DFT results

orthorhombic Y4NS3 (Cmmm) / DFT-HSE06 / density of states N(E) averaged over approximately EF ± 0.2 eV: 0.309 states/eV per atom / G_Hill: 70.00 GPa / Hill-averaged Young's modulus: 172.4 GPa / Poisson's ratio from the Hill-averaged bulk and shear moduli: 0.231 / polycrystalline longitudinal sound velocity: 6.331 km s⁻¹ / aggregate shear-wave velocity VS: 3.743 km s⁻¹
full-Heusler FeCo2Ge / r2SCAN+rVV10 / density of states N(E) averaged over approximately EF ± 0.2 eV: 0.153 states/eV per atom / ⟨vF⟩: 9.900 10⁵ m/s / spin polarisation in the vicinity of the Fermi level: 95.23 % / largest on-site spin moment: 3.138 μ_B
L12 CrPt3 (Pm-3m) / DFT-HSE06 / density of states N(E) averaged over approximately EF ± 0.2 eV: 0.998 states/eV per atom / spin polarisation in the vicinity of the Fermi level: 45.39 % / largest on-site spin moment: 3.483 μ_B; vs measured: ordered moment = 2.22 μB (for Cr, 300 K, ordered alloy)
hexagonal YAgAl (P-62m), lattice parameters set to YCuAl values / DFT-HSE06 / density of states N(E) averaged over approximately EF ± 0.2 eV: 0.325 states/eV per atom
tetragonal MgLa2Y (P4mm), +0.8% (001) biaxial strain / DFT (LDA) / density of states N(E) averaged over approximately EF ± 0.2 eV: 1.209 states/eV per atom / ⟨vF⟩: 2.920 10⁵ m/s / strain energy Es: 0.229 meV atom⁻¹ / mean in-plane stress σ∥ (positive = tensile): 0.247 GPa
rhombohedral MgTa2C (R-3m) / HSEsol / density of states N(E) averaged over approximately EF ± 0.2 eV: 0.261 states/eV per atom / ⟨vF⟩: 4.152 10⁵ m/s
monoclinic PdAl3 (P21/m) / r2SCAN+SOC / density of states N(E) averaged over approximately EF ± 0.2 eV: 0.306 states/eV per atom
trigonal InGa2AsSb2 (P3m1), under biaxial strain of -4.5% in the (10-10) plane, other dimensions fixed / vdW-DF-cx / density of states N(E) averaged over approximately EF ± 0.2 eV: 0.068 states/eV per atom